Computed values

Compound; Symmetry; Case; Functional; Remark; Net spin on the atom (in its Voronoi cell) [electrons]
diamond cubic Si; Fd-3m, No. 227; interstitial ruthenium atom (Ru_i), charge -1, spin 1/2, about D2d symmetry, nucleus: Si with 4 Si at 2.35 to 2.36 Å, 4.48 Å from the atom with the most spin, mean of 4 alike; DD-PBE0 on HSE06 geometries; -; 0.002
monoclinic HfO2; P2_1/c, No. 14; interstitial molybdenum atom (Mo_i), charge +3, spin 1/2, about C1 symmetry, nucleus: Hf with 7 O at 2.04 to 2.25 Å, 3.87 Å from the atom with the most spin; DD-PBE0 on HSE06 geometries; -; 0.003
3C-SiC; F-43m, No. 216; carbon–silicon divacancy (VC–VSi), 3C polytype, charge +1, spin 3/2, about C3v symmetry, nucleus: Si with 4 C at 1.88 to 1.89 Å, 4.61 Å from the atom with the most spin, mean of 6 alike; r²SCAN on HSE06 geometries; "a state with opposed spins is lower; not HSE06's ground state"; 0.007
low quartz (SiO2); -; magnesium-phosphorus pair (MgSi–PSi), charge 0, spin 1/2, about C1 symmetry, nucleus: P with 4 O at 1.48 to 1.55 Å, part of the defect, 4.16 Å from the atom with the most spin; r²SCAN on HSE06 geometries; HSE06, which gave the structure, may spread the hole too far; 0.000
β-Si3N4; -; titanium-hydrogen pair (Ti_Si–H_i), charge 0, spin 1/2, about Cs symmetry, nucleus: Si with 4 N at 1.67 to 1.78 Å, 2.81 Å from the atom with the most spin; PBEsol on HSE06 geometries; -; 0.013